Relaxed structures from a DFT study of Al(CH3CH(CH2)CH3)2Cp adsorbed on Al/Cu-terminated η2-CuAl(001) (axes b < c < a)

They can include metastable forms and reference structures, such as a clean host or a free molecule. Learned potentials proposed many of the starting structures, and made any amorphous part.

A slab (Al73C13Cu66H23), relaxed in rev-vdW-DF2 with the first 96 atoms held:
175
Lattice="12.7364 0 0 -3.9308 11.6078 0 0 0 30" pbc="T T F"
Al 2.988 1.012 6
Al 9.356 1.012 6
Cu 0.957 2.48 6.026
Cu 7.325 2.48 6.026
Al 1.677 4.881 6
Al 8.045 4.881 6
Cu -0.354 6.35 6.026
Cu 6.015 6.35 6.026
Al 0.367 8.75 6
Al 6.735 8.75 6
Cu -1.664 10.219 6.026
Cu 4.704 10.219 6.026
Al 0.236 0.08 6.053
Al 6.604 0.08 6.053
Al -1.074 3.949 6.053
Al 5.294 3.949 6.053
Al -2.385 7.819 6.053
Al 3.984 7.819 6.053
Cu 3.058 3.192 7.314
Cu 9.426 3.192 7.314
Cu 1.748 7.061 7.314
Cu 8.116 7.061 7.314
Cu 0.438 10.931 7.314
Cu 6.806 10.931 7.314
Cu 5.284 1.789 7.399
Cu 11.652 1.789 7.399
Cu 3.973 5.659 7.399
Cu 10.341 5.659 7.399
Cu 2.663 9.528 7.399
Cu 9.031 9.528 7.399
Al 0.909 2.464 8.638
Al 7.277 2.464 8.638
Al -0.401 6.334 8.638
Al 5.967 6.334 8.638
Al -1.711 10.203 8.638
Al 4.657 10.203 8.638
Al 3.487 1.181 8.86
Al 9.855 1.181 8.86
Al 2.177 5.05 8.86
Al 8.545 5.05 8.86
Al 0.866 8.919 8.86
Al 7.235 8.919 8.86
Al 4.754 3.767 9.083
Al 11.123 3.767 9.083
Al 3.444 7.636 9.083
Al 9.812 7.636 9.083
Al 2.134 11.505 9.083
Al 8.502 11.505 9.083
Cu 1.69 0.572 10.321
Cu 8.059 0.572 10.321
Cu 0.38 4.442 10.321
Cu 6.748 4.442 10.321
Cu -0.93 8.311 10.321
Cu 5.438 8.311 10.321
Cu 2.605 3.039 10.406
Cu 8.974 3.039 10.406
Cu 1.295 6.908 10.406
Cu 7.663 6.908 10.406
Cu -0.015 10.777 10.406
Cu 6.353 10.777 10.406
Al 3.986 1.35 11.72
Al 10.354 1.35 11.72
Al 0.37 2.282 11.668
Al 6.738 2.282 11.668
Cu 4.707 3.75 11.694
Cu 11.075 3.75 11.694
Al 2.676 5.219 11.72
Al 9.044 5.219 11.72
Al -0.941 6.151 11.668
Al 5.427 6.151 11.668
Cu 3.397 7.62 11.694
Cu 9.765 7.62 11.694
Al 1.366 9.088 11.72
Al 7.734 9.088 11.72
Al -2.251 10.02 11.668
Al 4.117 10.02 11.668
Cu 2.086 11.489 11.694
Cu 8.455 11.489 11.694
Cu 1.75 0.593 12.982
Cu 8.119 0.593 12.982
Cu 0.44 4.462 12.982
Cu 6.808 4.462 12.982
Cu -0.87 8.331 12.982
Cu 5.498 8.331 12.982
Cu 2.666 3.059 13.067
Cu 9.034 3.059 13.067
Cu 1.355 6.928 13.067
Cu 7.723 6.928 13.067
Cu 0.045 10.798 13.067
Cu 6.413 10.798 13.067
Al 4.659 3.734 14.305
Al 11.028 3.734 14.305
Al 3.349 7.604 14.305
Al 9.717 7.604 14.305
Al 2.039 11.473 14.305
Al 8.407 11.473 14.305
Al 7.208 2.445 14.546
Al 4.606 10.181 14.531
Al 0.843 2.439 14.552
Al -0.373 6.324 14.641
Al 5.891 6.307 14.554
Al 0.889 8.93 14.61
Al -1.701 10.226 14.64
Al 3.413 1.202 14.772
Al 9.796 1.163 14.774
Al 2.146 4.995 14.757
Al 8.48 5.034 14.761
Al 7.183 8.893 14.765
Cu 10.48 5.726 16.037
Cu -1.383 8.153 16.047
Cu 2.863 9.559 16.047
Cu 5.43 1.83 16.093
Cu 11.807 1.838 16.07
Cu 4.096 5.762 16.13
Cu 9.195 9.554 16.058
Cu 1.221 0.358 16.241
Cu 7.582 0.409 16.166
Cu -0.119 4.317 16.214
Cu 6.261 4.29 16.183
Cu 4.972 8.145 16.17
Cu 0.714 8.829 16.989
Al 3.936 3.51 17.114
Al 1.302 11.184 17.127
Al 10.371 3.52 17.15
Al 7.755 11.238 17.156
Cu 3.305 1.079 17.281
Cu 9.698 1.128 17.29
Al 1.318 2.615 17.312
Al 7.707 2.619 17.31
Cu 8.407 5.012 17.264
Cu 1.957 5.071 17.251
Al 6.473 6.503 17.288
Cu 7.111 8.859 17.273
Al 5.101 10.341 17.293
Al 9.227 7.429 17.385
Al 2.688 7.434 17.482
Al -0.143 6.53 17.628
Al -1.367 10.171 17.65
H 3.984 7.32 19.162
H 2.41 11.512 19.181
Al 1.43 9.06 19.326
C -0.869 6.96 19.523
C -2.35 7.09 19.582
C -2.735 8.412 19.612
C -1.567 9.322 19.558
H 9.706 6.246 19.724
C 3.191 7.898 19.696
H 8.971 8.752 19.748
H 3.763 8.816 19.938
H 1.818 5.481 19.973
C -0.37 8.378 19.951
C 1.878 10.925 19.969
H 0.911 11.45 20.106
H -0.502 6.152 20.177
H -1.68 10.186 20.233
H 3.535 5.143 20.264
H 7.597 1.358 20.608
C 2.637 5.617 20.697
C 2.904 7.092 20.993
H -0.328 8.386 21.066
H 3.658 10.545 21.154
C 2.71 11.111 21.256
C 7.015 0.976 21.462
H 4.997 6.842 21.529
H 1.999 7.496 21.488
H 6.106 1.593 21.553
H 2.376 5.07 21.617
C 4.07 7.238 21.977
H 4.246 8.293 22.238
H 7.617 1.118 22.373
H 1.709 9.505 22.37
C 1.959 10.572 22.476
H 1.012 11.121 22.611
H 3.878 6.683 22.908
H 2.551 10.689 23.396

A slab (Al73C13Cu66H23), relaxed in rev-vdW-DF2 with the first 96 atoms held:
175
Lattice="12.7364 0 0 -3.9308 11.6078 0 0 0 30" pbc="T T F"
Al 2.988 1.012 6
Al 9.356 1.012 6
Cu 0.957 2.48 6.026
Cu 7.325 2.48 6.026
Al 1.677 4.881 6
Al 8.045 4.881 6
Cu -0.354 6.35 6.026
Cu 6.015 6.35 6.026
Al 0.367 8.75 6
Al 6.735 8.75 6
Cu -1.664 10.219 6.026
Cu 4.704 10.219 6.026
Al 0.236 0.08 6.053
Al 6.604 0.08 6.053
Al -1.074 3.949 6.053
Al 5.294 3.949 6.053
Al -2.385 7.819 6.053
Al 3.984 7.819 6.053
Cu 3.058 3.192 7.314
Cu 9.426 3.192 7.314
Cu 1.748 7.061 7.314
Cu 8.116 7.061 7.314
Cu 0.438 10.931 7.314
Cu 6.806 10.931 7.314
Cu 5.284 1.789 7.399
Cu 11.652 1.789 7.399
Cu 3.973 5.659 7.399
Cu 10.341 5.659 7.399
Cu 2.663 9.528 7.399
Cu 9.031 9.528 7.399
Al 0.909 2.464 8.638
Al 7.277 2.464 8.638
Al -0.401 6.334 8.638
Al 5.967 6.334 8.638
Al -1.711 10.203 8.638
Al 4.657 10.203 8.638
Al 3.487 1.181 8.86
Al 9.855 1.181 8.86
Al 2.177 5.05 8.86
Al 8.545 5.05 8.86
Al 0.866 8.919 8.86
Al 7.235 8.919 8.86
Al 4.754 3.767 9.083
Al 11.123 3.767 9.083
Al 3.444 7.636 9.083
Al 9.812 7.636 9.083
Al 2.134 11.505 9.083
Al 8.502 11.505 9.083
Cu 1.69 0.572 10.321
Cu 8.059 0.572 10.321
Cu 0.38 4.442 10.321
Cu 6.748 4.442 10.321
Cu -0.93 8.311 10.321
Cu 5.438 8.311 10.321
Cu 2.605 3.039 10.406
Cu 8.974 3.039 10.406
Cu 1.295 6.908 10.406
Cu 7.663 6.908 10.406
Cu -0.015 10.777 10.406
Cu 6.353 10.777 10.406
Al 3.986 1.35 11.72
Al 10.354 1.35 11.72
Al 0.37 2.282 11.668
Al 6.738 2.282 11.668
Cu 4.707 3.75 11.694
Cu 11.075 3.75 11.694
Al 2.676 5.219 11.72
Al 9.044 5.219 11.72
Al -0.941 6.151 11.668
Al 5.427 6.151 11.668
Cu 3.397 7.62 11.694
Cu 9.765 7.62 11.694
Al 1.366 9.088 11.72
Al 7.734 9.088 11.72
Al -2.251 10.02 11.668
Al 4.117 10.02 11.668
Cu 2.086 11.489 11.694
Cu 8.455 11.489 11.694
Cu 1.75 0.593 12.982
Cu 8.119 0.593 12.982
Cu 0.44 4.462 12.982
Cu 6.808 4.462 12.982
Cu -0.87 8.331 12.982
Cu 5.498 8.331 12.982
Cu 2.666 3.059 13.067
Cu 9.034 3.059 13.067
Cu 1.355 6.928 13.067
Cu 7.723 6.928 13.067
Cu 0.045 10.798 13.067
Cu 6.413 10.798 13.067
Al 4.659 3.734 14.305
Al 11.028 3.734 14.305
Al 3.349 7.604 14.305
Al 9.717 7.604 14.305
Al 2.039 11.473 14.305
Al 8.407 11.473 14.305
Al 0.849 2.441 14.55
Al 7.212 2.445 14.538
Al -0.464 6.312 14.547
Al -1.78 10.175 14.538
Al 5.936 6.321 14.589
Al 4.627 10.194 14.582
Al 9.794 1.197 14.748
Al 8.503 5.01 14.743
Al 3.419 1.157 14.782
Al 2.117 5.033 14.782
Al 0.8 8.896 14.773
Al 7.175 8.89 14.793
Cu 5.433 1.844 16.074
Cu 11.807 1.821 16.083
Cu 4.137 5.717 16.098
Cu 10.492 5.709 16.08
Cu 2.818 9.577 16.065
Cu 9.171 9.575 16.063
Cu 1.21 0.403 16.171
Cu 7.591 0.396 16.161
Cu -0.093 4.276 16.169
Cu 6.269 4.307 16.17
Cu -1.417 8.144 16.181
Cu 4.964 8.155 16.163
Al 3.961 3.493 17.121
Al 10.353 3.49 17.139
Al 2.656 7.37 17.119
Al 8.989 7.368 17.136
Al 1.34 11.242 17.12
Cu 8.38 4.99 17.227
Al 7.691 11.203 17.172
Cu 3.31 1.121 17.301
Cu 9.69 1.105 17.25
Al 1.311 2.598 17.334
Al 7.698 2.603 17.276
Cu 2.006 4.992 17.299
Al 0.005 6.47 17.329
Cu 7.042 8.837 17.334
Cu 0.696 8.861 17.288
Al -1.3 10.338 17.304
Al 4.986 10.336 17.52
Al 6.314 6.463 17.573
H 3.432 10.367 18.938
H 8.815 11.224 19.194
H 5.682 4.716 19.334
Al 6.35 9.352 19.604
C 4.237 9.985 19.61
C 6.018 5.668 19.749
H 3.879 8.95 19.759
H 4.095 6.77 19.921
H 9.44 8.931 19.917
H 7.112 0.975 20.032
H 8.883 1.023 20.123
C 5.161 6.716 20.141
H 8.179 5.258 20.239
H -1.94 10.066 20.162
C 8.819 10.995 20.293
C 7.307 5.899 20.358
C -2.966 9.817 20.484
H 1.563 0.898 20.618
C 7.978 0.695 20.658
C 7.386 10.657 20.724
H 6.795 11.591 20.735
H -0.106 1.51 20.783
C 5.924 7.655 20.901
H 1.878 10.57 20.944
C 4.045 10.797 20.918
C 0.55 0.647 20.976
C 7.249 7.081 21.064
H 7.909 1.258 21.601
H 8.065 7.54 21.618
H 5.463 8.328 21.634
H -2.914 9.537 21.551
C 2.74 10.373 21.603
H 4.872 10.579 21.619
H 2.74 9.297 21.838
H 7.407 10.305 21.775
H 0.6 0.499 22.068
H 2.587 10.928 22.542

A slab (Al73C13Cu66H23), relaxed in rev-vdW-DF2 with the first 96 atoms held:
175
Lattice="12.7364 0 0 -3.9308 11.6078 0 0 0 30" pbc="T T F"
Al 2.988 1.012 6
Al 9.356 1.012 6
Cu 0.957 2.48 6.026
Cu 7.325 2.48 6.026
Al 1.677 4.881 6
Al 8.045 4.881 6
Cu -0.354 6.35 6.026
Cu 6.015 6.35 6.026
Al 0.367 8.75 6
Al 6.735 8.75 6
Cu -1.664 10.219 6.026
Cu 4.704 10.219 6.026
Al 0.236 0.08 6.053
Al 6.604 0.08 6.053
Al -1.074 3.949 6.053
Al 5.294 3.949 6.053
Al -2.385 7.819 6.053
Al 3.984 7.819 6.053
Cu 3.058 3.192 7.314
Cu 9.426 3.192 7.314
Cu 1.748 7.061 7.314
Cu 8.116 7.061 7.314
Cu 0.438 10.931 7.314
Cu 6.806 10.931 7.314
Cu 5.284 1.789 7.399
Cu 11.652 1.789 7.399
Cu 3.973 5.659 7.399
Cu 10.341 5.659 7.399
Cu 2.663 9.528 7.399
Cu 9.031 9.528 7.399
Al 0.909 2.464 8.638
Al 7.277 2.464 8.638
Al -0.401 6.334 8.638
Al 5.967 6.334 8.638
Al -1.711 10.203 8.638
Al 4.657 10.203 8.638
Al 3.487 1.181 8.86
Al 9.855 1.181 8.86
Al 2.177 5.05 8.86
Al 8.545 5.05 8.86
Al 0.866 8.919 8.86
Al 7.235 8.919 8.86
Al 4.754 3.767 9.083
Al 11.123 3.767 9.083
Al 3.444 7.636 9.083
Al 9.812 7.636 9.083
Al 2.134 11.505 9.083
Al 8.502 11.505 9.083
Cu 1.69 0.572 10.321
Cu 8.059 0.572 10.321
Cu 0.38 4.442 10.321
Cu 6.748 4.442 10.321
Cu -0.93 8.311 10.321
Cu 5.438 8.311 10.321
Cu 2.605 3.039 10.406
Cu 8.974 3.039 10.406
Cu 1.295 6.908 10.406
Cu 7.663 6.908 10.406
Cu -0.015 10.777 10.406
Cu 6.353 10.777 10.406
Al 3.986 1.35 11.72
Al 10.354 1.35 11.72
Al 0.37 2.282 11.668
Al 6.738 2.282 11.668
Cu 4.707 3.75 11.694
Cu 11.075 3.75 11.694
Al 2.676 5.219 11.72
Al 9.044 5.219 11.72
Al -0.941 6.151 11.668
Al 5.427 6.151 11.668
Cu 3.397 7.62 11.694
Cu 9.765 7.62 11.694
Al 1.366 9.088 11.72
Al 7.734 9.088 11.72
Al -2.251 10.02 11.668
Al 4.117 10.02 11.668
Cu 2.086 11.489 11.694
Cu 8.455 11.489 11.694
Cu 1.75 0.593 12.982
Cu 8.119 0.593 12.982
Cu 0.44 4.462 12.982
Cu 6.808 4.462 12.982
Cu -0.87 8.331 12.982
Cu 5.498 8.331 12.982
Cu 2.666 3.059 13.067
Cu 9.034 3.059 13.067
Cu 1.355 6.928 13.067
Cu 7.723 6.928 13.067
Cu 0.045 10.798 13.067
Cu 6.413 10.798 13.067
Al 4.659 3.734 14.305
Al 11.028 3.734 14.305
Al 3.349 7.604 14.305
Al 9.717 7.604 14.305
Al 2.039 11.473 14.305
Al 8.407 11.473 14.305
Al -0.474 6.323 14.535
Al 5.906 6.312 14.539
Al 4.59 10.181 14.541
Al 0.905 2.447 14.606
Al 7.218 2.443 14.55
Al -1.771 10.194 14.554
Al 3.451 1.132 14.746
Al 9.789 1.157 14.773
Al 8.487 5.03 14.775
Al 2.106 5.055 14.799
Al 0.797 8.896 14.771
Al 7.168 8.899 14.776
Cu 11.8 1.849 16.055
Cu 5.426 1.856 16.084
Cu -0.061 4.266 16.148
Cu 4.128 5.703 16.07
Cu 10.503 5.712 16.089
Cu 2.805 9.578 16.074
Cu 9.18 9.577 16.072
Cu 1.195 0.446 16.195
Cu 7.576 0.414 16.174
Cu 6.268 4.282 16.161
Cu 4.961 8.147 16.165
Cu -1.409 8.155 16.177
Al 10.345 3.501 17.118
Al 7.703 11.236 17.103
Al 1.342 11.253 17.136
Cu 3.292 1.145 17.238
Al 3.941 3.505 17.212
Al 2.668 7.364 17.163
Al 9.045 7.377 17.164
Cu 9.684 1.127 17.288
Al 7.687 2.607 17.326
Cu 8.381 4.993 17.289
Al 0.017 6.461 17.32
Al 6.39 6.474 17.303
Cu 0.688 8.864 17.281
Cu 7.065 8.861 17.291
Al 5.061 10.343 17.318
Al -1.311 10.367 17.324
Cu 2.011 4.988 17.355
Al 1.24 2.621 17.623
H 4.889 3.248 19.144
H 3.478 7.969 19.128
H 0.089 1.19 19.319
C 0.421 2.181 19.642
H 11.224 3.347 19.704
H 5.472 4.794 19.699
Al 2.873 4.937 19.686
C 4.686 4.04 19.911
C -0.469 3.258 20.012
H 1.733 9.332 20.243
H 2.503 1.722 20.332
C 1.651 2.402 20.331
C 3.391 7.913 20.25
H 6.199 1.739 20.36
H 1.479 6.917 20.434
H 5.338 6.918 20.402
H 3.339 10.102 20.371
H 5.422 8.693 20.455
C 2.546 6.689 20.622
C 2.739 9.229 20.681
C 0.216 4.142 20.817
C 4.826 7.821 20.767
H 7.159 3.156 20.858
C 1.561 3.642 21.001
C 6.305 2.516 21.136
H -0.17 5.072 21.23
C 5.025 3.354 21.255
H 4.205 2.661 21.523
H 2.626 6.528 21.717
H 2.236 3.95 21.805
H 2.637 9.258 21.779
H 4.827 7.781 21.87
H 6.552 2.013 22.084
H 5.998 5.07 22.169
C 5.167 4.379 22.383
H 4.26 4.989 22.51
H 5.379 3.883 23.342

A slab (Al73C13Cu66H23), relaxed in rev-vdW-DF2 with the first 96 atoms held:
175
Lattice="12.7364 0 0 -3.9308 11.6078 0 0 0 30" pbc="T T F"
Al 2.988 1.012 6
Al 9.356 1.012 6
Cu 0.957 2.48 6.026
Cu 7.325 2.48 6.026
Al 1.677 4.881 6
Al 8.045 4.881 6
Cu -0.354 6.35 6.026
Cu 6.015 6.35 6.026
Al 0.367 8.75 6
Al 6.735 8.75 6
Cu -1.664 10.219 6.026
Cu 4.704 10.219 6.026
Al 0.236 0.08 6.053
Al 6.604 0.08 6.053
Al -1.074 3.949 6.053
Al 5.294 3.949 6.053
Al -2.385 7.819 6.053
Al 3.984 7.819 6.053
Cu 3.058 3.192 7.314
Cu 9.426 3.192 7.314
Cu 1.748 7.061 7.314
Cu 8.116 7.061 7.314
Cu 0.438 10.931 7.314
Cu 6.806 10.931 7.314
Cu 5.284 1.789 7.399
Cu 11.652 1.789 7.399
Cu 3.973 5.659 7.399
Cu 10.341 5.659 7.399
Cu 2.663 9.528 7.399
Cu 9.031 9.528 7.399
Al 0.909 2.464 8.638
Al 7.277 2.464 8.638
Al -0.401 6.334 8.638
Al 5.967 6.334 8.638
Al -1.711 10.203 8.638
Al 4.657 10.203 8.638
Al 3.487 1.181 8.86
Al 9.855 1.181 8.86
Al 2.177 5.05 8.86
Al 8.545 5.05 8.86
Al 0.866 8.919 8.86
Al 7.235 8.919 8.86
Al 4.754 3.767 9.083
Al 11.123 3.767 9.083
Al 3.444 7.636 9.083
Al 9.812 7.636 9.083
Al 2.134 11.505 9.083
Al 8.502 11.505 9.083
Cu 1.69 0.572 10.321
Cu 8.059 0.572 10.321
Cu 0.38 4.442 10.321
Cu 6.748 4.442 10.321
Cu -0.93 8.311 10.321
Cu 5.438 8.311 10.321
Cu 2.605 3.039 10.406
Cu 8.974 3.039 10.406
Cu 1.295 6.908 10.406
Cu 7.663 6.908 10.406
Cu -0.015 10.777 10.406
Cu 6.353 10.777 10.406
Al 3.986 1.35 11.72
Al 10.354 1.35 11.72
Al 0.37 2.282 11.668
Al 6.738 2.282 11.668
Cu 4.707 3.75 11.694
Cu 11.075 3.75 11.694
Al 2.676 5.219 11.72
Al 9.044 5.219 11.72
Al -0.941 6.151 11.668
Al 5.427 6.151 11.668
Cu 3.397 7.62 11.694
Cu 9.765 7.62 11.694
Al 1.366 9.088 11.72
Al 7.734 9.088 11.72
Al -2.251 10.02 11.668
Al 4.117 10.02 11.668
Cu 2.086 11.489 11.694
Cu 8.455 11.489 11.694
Cu 1.75 0.593 12.982
Cu 8.119 0.593 12.982
Cu 0.44 4.462 12.982
Cu 6.808 4.462 12.982
Cu -0.87 8.331 12.982
Cu 5.498 8.331 12.982
Cu 2.666 3.059 13.067
Cu 9.034 3.059 13.067
Cu 1.355 6.928 13.067
Cu 7.723 6.928 13.067
Cu 0.045 10.798 13.067
Cu 6.413 10.798 13.067
Al 4.659 3.734 14.305
Al 11.028 3.734 14.305
Al 3.349 7.604 14.305
Al 9.717 7.604 14.305
Al 2.039 11.473 14.305
Al 8.407 11.473 14.305
Al 0.846 2.445 14.543
Al 5.902 6.312 14.546
Al 4.593 10.179 14.545
Al 7.219 2.44 14.553
Al -0.432 6.319 14.589
Al -1.746 10.192 14.579
Al 2.135 5.01 14.743
Al 3.423 1.192 14.752
Al 9.784 1.159 14.78
Al 8.482 5.034 14.782
Al 0.81 8.893 14.777
Al 7.171 8.893 14.779
Cu 5.433 1.828 16.078
Cu 11.8 1.838 16.07
Cu 4.122 5.712 16.082
Cu 10.501 5.715 16.092
Cu 2.805 9.575 16.059
Cu 9.19 9.577 16.086
Cu 1.221 0.392 16.169
Cu 7.568 0.401 16.187
Cu -0.102 4.305 16.178
Cu 6.275 4.277 16.169
Cu -1.409 8.149 16.16
Cu 4.95 8.146 16.184
Al 3.983 3.495 17.141
Al 10.327 3.488 17.114
Al 2.619 7.371 17.138
Al 9.029 7.367 17.134
Al 1.315 11.207 17.142
Al 7.697 11.235 17.113
Cu 2.008 4.993 17.228
Cu 3.316 1.113 17.256
Cu 9.674 1.118 17.297
Al 1.327 2.605 17.286
Al 7.675 2.597 17.342
Cu 8.375 4.989 17.299
Al 6.374 6.469 17.327
Cu 0.674 8.837 17.299
Cu 7.062 8.856 17.296
Al 5.057 10.334 17.323
Al -1.36 10.329 17.501
Al -0.058 6.469 17.563
H -2.778 10.185 18.994
H -0.953 4.919 19.35
H 0.23 0.75 19.402
Al 0.117 9.469 19.578
C -0.447 5.808 19.731
C -1.923 10.204 19.717
H 1.849 11.389 19.675
H -2.174 7.174 20.032
H 3.13 8.737 20.023
H 4.059 10.253 19.98
H 1.651 5.07 20.11
H 2.568 0.634 20.24
C -1.12 6.956 20.2
C 0.893 5.833 20.278
H -2.222 9.32 20.312
C 0.44 0.466 20.448
C 1.343 10.797 20.472
C -2.086 11.477 20.586
C 3.537 9.546 20.652
H 8.478 11.345 20.762
C -0.187 7.756 20.928
C 1.047 6.994 21.001
H 0.717 11.543 20.994
H 0.324 1.372 21.064
H 4.294 9.113 21.325
C 2.441 10.288 21.421
H 7.444 0.569 21.542
H 1.947 7.307 21.524
H -0.498 8.468 21.702
H 1.989 9.583 22.147
C -1.81 11.173 22.063
H -0.814 10.738 22.227
C 3.057 11.44 22.224
H -2.559 10.461 22.449
H 2.056 0.481 22.67
H 6.225 0.354 22.821
H 3.842 11.081 22.909

A slab (Al73C13Cu66H23), relaxed in rev-vdW-DF2 with the first 96 atoms held:
175
Lattice="12.7364 0 0 -3.9308 11.6078 0 0 0 30" pbc="T T F"
Al 2.988 1.012 6
Al 9.356 1.012 6
Cu 0.957 2.48 6.026
Cu 7.325 2.48 6.026
Al 1.677 4.881 6
Al 8.045 4.881 6
Cu -0.354 6.35 6.026
Cu 6.015 6.35 6.026
Al 0.367 8.75 6
Al 6.735 8.75 6
Cu -1.664 10.219 6.026
Cu 4.704 10.219 6.026
Al 0.236 0.08 6.053
Al 6.604 0.08 6.053
Al -1.074 3.949 6.053
Al 5.294 3.949 6.053
Al -2.385 7.819 6.053
Al 3.984 7.819 6.053
Cu 3.058 3.192 7.314
Cu 9.426 3.192 7.314
Cu 1.748 7.061 7.314
Cu 8.116 7.061 7.314
Cu 0.438 10.931 7.314
Cu 6.806 10.931 7.314
Cu 5.284 1.789 7.399
Cu 11.652 1.789 7.399
Cu 3.973 5.659 7.399
Cu 10.341 5.659 7.399
Cu 2.663 9.528 7.399
Cu 9.031 9.528 7.399
Al 0.909 2.464 8.638
Al 7.277 2.464 8.638
Al -0.401 6.334 8.638
Al 5.967 6.334 8.638
Al -1.711 10.203 8.638
Al 4.657 10.203 8.638
Al 3.487 1.181 8.86
Al 9.855 1.181 8.86
Al 2.177 5.05 8.86
Al 8.545 5.05 8.86
Al 0.866 8.919 8.86
Al 7.235 8.919 8.86
Al 4.754 3.767 9.083
Al 11.123 3.767 9.083
Al 3.444 7.636 9.083
Al 9.812 7.636 9.083
Al 2.134 11.505 9.083
Al 8.502 11.505 9.083
Cu 1.69 0.572 10.321
Cu 8.059 0.572 10.321
Cu 0.38 4.442 10.321
Cu 6.748 4.442 10.321
Cu -0.93 8.311 10.321
Cu 5.438 8.311 10.321
Cu 2.605 3.039 10.406
Cu 8.974 3.039 10.406
Cu 1.295 6.908 10.406
Cu 7.663 6.908 10.406
Cu -0.015 10.777 10.406
Cu 6.353 10.777 10.406
Al 3.986 1.35 11.72
Al 10.354 1.35 11.72
Al 0.37 2.282 11.668
Al 6.738 2.282 11.668
Cu 4.707 3.75 11.694
Cu 11.075 3.75 11.694
Al 2.676 5.219 11.72
Al 9.044 5.219 11.72
Al -0.941 6.151 11.668
Al 5.427 6.151 11.668
Cu 3.397 7.62 11.694
Cu 9.765 7.62 11.694
Al 1.366 9.088 11.72
Al 7.734 9.088 11.72
Al -2.251 10.02 11.668
Al 4.117 10.02 11.668
Cu 2.086 11.489 11.694
Cu 8.455 11.489 11.694
Cu 1.75 0.593 12.982
Cu 8.119 0.593 12.982
Cu 0.44 4.462 12.982
Cu 6.808 4.462 12.982
Cu -0.87 8.331 12.982
Cu 5.498 8.331 12.982
Cu 2.666 3.059 13.067
Cu 9.034 3.059 13.067
Cu 1.355 6.928 13.067
Cu 7.723 6.928 13.067
Cu 0.045 10.798 13.067
Cu 6.413 10.798 13.067
Al 4.659 3.734 14.305
Al 11.028 3.734 14.305
Al 3.349 7.604 14.305
Al 9.717 7.604 14.305
Al 2.039 11.473 14.305
Al 8.407 11.473 14.305
Al 0.85 2.439 14.521
Al -0.474 6.314 14.541
Al 9.87 1.19 14.637
Al 7.284 2.489 14.636
Al 5.903 6.307 14.552
Al -1.789 10.175 14.551
Al 4.68 10.189 14.631
Al 3.433 1.156 14.762
Al 2.123 5.034 14.762
Al 8.469 5.069 14.78
Al 0.803 8.9 14.755
Al 7.202 8.866 14.76
Cu 7.617 0.417 16.045
Cu 2.8 9.595 16.026
Cu 5.446 1.814 16.051
Cu 11.854 1.824 16.062
Cu 4.132 5.705 16.066
Cu 10.487 5.699 16.091
Cu 9.154 9.629 16.13
Cu 1.226 0.405 16.166
Cu 6.283 4.225 16.247
Cu -0.089 4.284 16.154
Cu -1.419 8.159 16.181
Cu 4.944 8.183 16.204
Cu 9.71 1.092 17.037
Al 10.284 3.444 17.122
Al 2.702 7.394 17.148
Al 8.995 7.375 17.12
Al 4.015 3.501 17.162
Cu 3.363 1.123 17.269
Al 1.366 2.608 17.265
Cu 8.364 4.944 17.298
Cu 2.028 5.004 17.272
Al 0.041 6.495 17.292
Al 6.375 6.481 17.319
Cu 0.73 8.88 17.255
Cu 7.016 8.931 17.258
Al -1.199 10.375 17.278
Al 1.543 11.295 17.369
Al 7.744 11.299 17.469
Al 4.896 10.379 17.619
Al 7.603 2.419 17.66
H -0.961 4.229 19.099
H -3.658 11.442 19.116
Al 10.403 1.24 19.425
C 7.369 1.53 19.542
C 4.133 10.775 19.502
C 6.198 0.62 19.584
C 2.654 10.904 19.558
H 5.168 0.959 19.726
H -3.009 9.239 19.699
H 1.971 10.062 19.695
C 8.147 11.534 19.733
H 7.262 9.555 19.844
C 8.558 0.58 19.934
H 0.683 2.628 20.049
H 4.503 9.961 20.148
H 7.252 2.382 20.233
C -1.011 4.016 20.191
H 9.65 3.431 20.349
C 10.647 2.953 20.438
H 1.146 4.301 20.42
H 12.459 0.677 20.456
H 10.417 5.729 20.531
C 7.919 10.195 20.471
C 0.378 3.533 20.604
H -0.581 6.115 20.66
C 9.237 9.439 20.667
C -1.344 5.346 20.874
H 8.588 0.592 21.05
H 9.075 8.471 21.167
H -2.8 10.029 21.282
H 10.707 2.631 21.501
H 0.395 3.28 21.678
H 6.253 10.915 21.707
C 7.223 10.411 21.817
H -1.397 5.218 21.968
H 7.046 9.45 22.324
H 7.852 11.029 22.48
